Calculated properties

Q: What does r2SCAN+rVV10 give for the etch step (*NH)(*O)2SiF + HF(g) + H2O(g) → (*O)2SiF2···*NH2 + H2O(g) (HF adding across the Si-N back bond, with H2O as the proton's relay; NH in place of one of the site's O neighbours) on OH-terminated α-cristobalite SiO$_{2}$(101) (4.9 single silanols/nm²) (in-plane supercell area: 1.63 nm2)?
A: The product-state length of the new Si-F bond is 1.62 Å and the product-state length of the new N-H bond is 1.02 Å.

Q: What does r2SCAN-D4//ωB97X-D3(BJ) give for gas-phase HCl activation by IrCl3 through oxidative addition to yield IrHCl4 (remark: the same calculation in ωB97M-V missed its lab check on activation energies; strong spin-orbit coupling is left out)?
A: The 298 K activation enthalpy for the triplet channel measured from the separated-reactant asymptote is -40.3 kJ/mol.

Q: What does PBE0-D3(BJ) give for the gas-phase reaction Ta(iBu)F4 → TaHF4 + Me2C=CH2?
A: The imaginary frequency of the transition state (absolute value) is 395 cm⁻¹, the breaking C-H bond length in the transition state is 1.699 Å, the breaking Ta-C bond length in the transition state is 2.350 Å and the d(Ta-H) of the forming bond in the transition state is 1.821 Å.

Q: What does DFT (r2SCAN) give for the H-C pair ($\mathrm{H_{i}}$–$\mathrm{C_{i}}$) in 4H-carborundum (P6$_{3}$mc) (4H polytype, charge 0, Cs symmetry, local vibrational mode: the 5th highest of 7, mostly of atoms other than the defect's H and C)?
A: The ν$_{harm}$ is 1049 cm⁻¹, the harmonic wavenumber ν̃ with the defect's carbon-12 atom replaced by carbon-13 is 1047 cm⁻¹ and the wavenumber ν̃ in the harmonic approximation (C-13 replacing one C-12 atom 1.40 Å away from the defect's C) is 1021 cm⁻¹.

Q: What does DFT (r2SCAN) give for orthorhombic Nb$_{2}$B$_{3}$ (Cmcm) (remark: not checked against measurements)?
A: The ballistic conductance per unit area across the (111) plane is 0.730 ×10¹⁵ S/m² and the orientation-averaged ballistic conductance per unit area is 0.694 ×10¹⁵ S/m².

Task: estimate the transition-state theory on rev-vdW-DF2//r2SCAN+rVV10 result for Mo(CO)6 adsorbed on a full inhibitor layer of methanesulfonic acid (bound by MeSO3H + OH* → CH3SO3* + H2O; 3.6 per nm²), less one molecule per cell, on amorphous Al$_{2}$O$_{3}$ surface bearing 7.2 OH groups per nm² (1.11 nm² periodic slab model) (remark: not checked against measurements; one patch of a glass that a learned potential made; the slab has a lower form; with estimated vibrations).
Answer: Arrhenius activation energy E$_{a}$,des for desorption of the intact molecule, T = 250 °C 0.40 eV, common logarithm of k$_{des}$ in s⁻¹ for the molecularly adsorbed species leaving intact at 150 °C 11.6 and common logarithm of k$_{des}$ in s⁻¹ for the molecularly adsorbed species leaving intact at 250 °C 12.5

Q: What does r2SCAN+rVV10 give for a Cl atom (in Cl3MoO; bonded to Mo, and to Cu of the surface; one of 2 alike) of the adsorbed product of the step MoOCl4 → MoOCl3* + Cl* on clean Cu(111) surface (at a coverage of 1.14/nm²) (remark: may be in another magnetic state; the product may have lower forms)?
A: The interatomic distance between bonded Cl and Mo atoms is 2.43 Å, the r(Cl_ads–Cu_surf) is 2.43 Å and the height relative to the topmost heavy atom of the surface before adsorption is 2.5 Å.

Q: What does DFT (PBEsol) give for the open step along [11-2] on the (111) surface of Ir (Fm-3m) (unreconstructed, one layer high, from the vicinal (132) surface with terraces 5.4 Å wide, for the Ir atom with 9 neighbours within 3.25 Å)?
A: The displacement Δz from the ideal bulk site along the outward normal of the vicinal surface is -0.06 Å, the mean bond strain with respect to the bulk crystal is -1.4 % and the centre of the occupied d band (ε$_{d}$ − E$_{F}$) is -3.28 eV.

Q: What does rev-vdW-DF2//r2SCAN+rVV10 give for the etch step *NbF2 + *F → NbF3(g) (the Nb is an adatom, and takes F from the terrace) on Nb(110) with 3.3×10¹⁴ F/cm² on its terrace (in-plane supercell area: 1.23 nm2) (remark: not checked against measurements)?
A: The activation energy E$_{a}$ is 0.67 eV and the reverse barrier height referenced to the adsorbed products is 0.12 eV.

Q: What does transition-state theory on rev-vdW-DF2//r2SCAN+rVV10 give for the reaction Mo(CO)6 → Mo(CO)5* + CO* at a full inhibitor layer of butylamine (bound by BuNH2 → C4H10N* + ½ H2; 6.1 per nm²), less one molecule per cell, on clean W(110) surface (1.48 nm² supercell, gas pressure 10 Pa) (remark: not checked against measurements; from a constrained structure, not a true saddle; the inhibitors move aside, over an unknown barrier; the top may be a constrained point on the way into the layer; with estimated vibrations)?
A: The Arrhenius activation energy of the surface reaction starting from the adsorbed state at 250 °C is 3.08 eV, the log10 of the rate constant from the adsorbed state in s⁻¹ at 250 °C is -19.3, the log10 k$_{r}$ (reverse reaction, k$_{r}$ in s⁻¹) at 250 °C is -19.6 and the log10 of the reaction probability per surface collision at 250 °C is -33.5.

Q: What does LAK give for Chevrel-phase SnMo$_{6}$Se$_{8}$ (r²SCAN geometry)?
A: The ballistic conductance per unit area across the (0001) plane is 0.144 ×10¹⁵ S/m², the ballistic conductance per unit area across the (10-10) plane is 0.110 ×10¹⁵ S/m², the ballistic conductance per unit area across the (11-20) plane is 0.109 ×10¹⁵ S/m² and the ballistic conductance per unit area across the (10-11) plane is 0.124 ×10¹⁵ S/m².

Task: estimate the rev-vdW-DF2//r2SCAN+rVV10 result for the reaction HfCp(OMe)3 → C8H13HfO3* + H* (by C-H scission; HfCp(OMe)3 = (cyclopentadienyl)trimethoxohafnium) on clean Ru(0001) surface (1.01 nm² periodic slab model) (remark: not checked against measurements).
Answer: energy change of reaction from isolated reactants to adsorbed products -2.43 eV